[DD-r2SCANH] ordered Ga₀.₅Al₀.₅N (No. 160), (0001)-plane biaxial strain: +3.6%, cell clamped out of plane: calculated band gap E_g = 3.87 eV
[vdW-DF2] ordered In₀.₂₅Ga₀.₇₅P₀.₅Sb₀.₅ (No. 160): average volume per atom = 29.2 Å³/atom
[rigid-ion Morse (force field)] ordered Sn₀.₂₅Si₀.₇₅O₂ (No. 143): highest Gamma-point phonon wavenumber of the calculated cell = 1082 cm⁻¹
[PET-OMat-S (machine-learned potential)] CrMoPd8 (P4/m), on the lattice of CrMoNi8 (remark: without LO-TO splitting): highest-frequency Γ mode without LO–TO splitting = 390 cm⁻¹
[hybrid DFT (HSE06)] Lu₂CaO₄ (No. 63): calculated minimum direct band gap = 4.965 eV
[rVV10] V₂ZrS₄Se₂ (No. 164): average volume per atom = 20.8 Å³/atom
[HSE12] ordered Cd₀.₅Hg₀.₅S (No. 5), (010) biaxial strain, ε = +1.2%: calculated minimum direct band gap = 2.002 eV
[DFT (r2SCAN)] Ga4AlP4Sb (Imm2), -3% biaxial strain in the (001) plane (remark: without LO-TO splitting): highest-frequency Γ mode without LO–TO splitting = 461 cm⁻¹
[hybrid DFT (HSE06)] KTlCl₂ (No. 166): volumetric mass density = 3.920 g cm⁻³, average nearest-neighbor distance = 3.198 Å, unit-cell parameter a = 4.542 Å, c-axis lattice parameter = 22.36 Å, avg. NN distance at the Tl site (6 neighbors) = 3.257 Å
[DFT (PBEsol)] Ir₂Si (No. 189): average volume per atom = 13.8 Å³/atom
[HSE06+D3] MgTe (No. 166), +1% uniaxial strain parallel to [112̄0] (remark: without LO-TO splitting): highest-frequency Γ mode without LO–TO splitting = 259 cm⁻¹
[DFT (PBEsol)] B₃NP₂ (No. 44), +2.4% uniaxial strain parallel to [001]: average volume per atom = 9.7 Å³/atom
[DFT (PBEsol)] AuPd₂Zr (No. 139): frequency of the lowest Γ-point optical mode (negative values denote imaginary frequencies) = 124.5 cm⁻¹
[hybrid DFT (HSE06)] ZrVMo (P3m1) (remark: without LO-TO splitting): highest-frequency Γ mode without LO–TO splitting = 252 cm⁻¹
[DFT (r2SCAN)] RhV (No. 10), (001) biaxial strain, ε = -1% (remark: without LO-TO splitting): highest-frequency Γ mode without LO–TO splitting = 296 cm⁻¹
[PET-OMat-S (machine-learned potential)] Be2CuInTe4 (I-42m): ΔH_f = -0.30 eV per atom